Formula & Symmetry & System & Theory & Remark & Result \\
\hline
loss of one CH3CH(CH2)CH3 ligand from Ti(CH3CH(CH2)CH3)Br3* to form TiBr3* and CH3CH(CH2)CH3* on aluminum-terminated Al3Ti(110) & - & - & RPBE//rev-vdW-DF2 & this method puts whole depositions too far uphill; the program warned about an electronic state & reaction energy (each species adsorbed separately) -0.23 eV \\
GaP & F-43m & antiphase boundary with (112) as its boundary plane, after sliding sideways from the ideal structure, mean of two inequivalent boundaries & HSE06 on r²SCAN geometries & not checked against measurements; the cell has little or no gap; the two boundaries charge each other, so it depends on their spacing & fault energy 913 mJ/m² \\